Simulation summary

A Cl atom (bonded to 3 Ru of the surface; one of 2 alike) of reacted SOCl2 (split into OS (on Ru) and 2 × Cl (on Ru)) on pristine Ru(0001) (coverage 0.99 per nm²) was studied in RPBE ΔSCF on r²SCAN+rVV10 geometries (remark: not checked against measurements; other products may be lower), where its core-level Cl 2p3/2 binding-energy shift (relative to Cl bonded to S in gaseous SOCl2, after adding the adsorbate-free surface's work function) equals -2.56 eV. Within r²SCAN ΔSCF on r²SCAN+rVV10 geometries, a Cl atom (in Cl5Ta; bonded to Ta, and to Si of the surface) of reacted TaCl5 (inserted into a surface Si-O bond) on dried amorphous SiO2, with strained, exposed Si and 1.4 free OH per nm² (coverage 0.69 per nm²) (remark: not checked against measurements; one small patch, and a learned potential made the glass; the surface is metastable, as it has a lower form; other products may be lower) is found to have a core-level Cl 2p3/2 binding-energy shift (relative to Cl bonded to Ta in gaseous TaCl5, the mean over its unlike such atoms) of 0.17 eV, an initial-state part of the Cl 2p3/2 shift (relative to Cl bonded to Ta in gaseous TaCl5, the mean over its unlike such atoms) of 0.51 eV and a final-state (screening) part of the Cl 2p3/2 shift (relative to Cl bonded to Ta in gaseous TaCl5, the mean over its unlike such atoms) of -0.34 eV. A Cl atom (bonded to Hf, and to Al of the surface; one of 2 alike) of intact adsorbed HfCl4 on clean amorphous Al2O3 surface (coverage 0.90 per nm²) was studied in r²SCAN ΔSCF on r²SCAN+rVV10 geometries (remark: not checked against measurements; one small patch, and a learned potential made the glass; at best metastable, as a reacted form is lower), where its core-level Cl 2p3/2 binding-energy shift (relative to Cl bonded to Hf in gaseous HfCl4) equals -0.72 eV, its initial-state part of the Cl 2p3/2 shift (relative to Cl bonded to Hf in gaseous HfCl4) equals 0.13 eV and its final-state (screening) part of the Cl 2p3/2 shift (relative to Cl bonded to Hf in gaseous HfCl4) equals -0.85 eV. Within r²SCAN ΔSCF on r²SCAN+rVV10 geometries, a Cl atom (bonded to Mo; one of 2 alike) of intact adsorbed MoOCl4 on a-HfO2 (6.7 OH/nm²) (coverage 0.84 per nm²) (remark: not checked against measurements; one small patch, and a learned potential made the glass; at best metastable, as a reacted form is lower; a bond of the surface opens; less sure, as electrons probably drifted into a level that the hole pulls down) is found to have a core-level Cl 2p3/2 binding-energy shift (relative to Cl bonded to Mo in gaseous MoOCl4) of -2.51 eV and a final-state (screening) part of the Cl 2p3/2 shift (relative to Cl bonded to Mo in gaseous MoOCl4) of -1.11 eV.